First-principles data

| Compound | System | Method | Remark | Result |
|---|---|---|---|---|
| gaseous Ta(GeH3)Cl4 | name: tetrachloro(germyl)tantalum | binary-encounter-Bethe (BEB) theory on Hartree-Fock orbitals with an ωB97M-V threshold | not checked against measurements; Hartree-Fock's electronic state may differ from DFT's | peak total electron-impact ionisation cross-section 19.9 Å²; incident electron energy at maximum ionization cross section 70 eV |
| NH3* dissociation to NH2* + H* at the (0001) surface of cobalt | - | optB88-vdW//rev-vdW-DF2 | not checked against measurements | reaction energy with each species adsorbed separately -0.04 eV |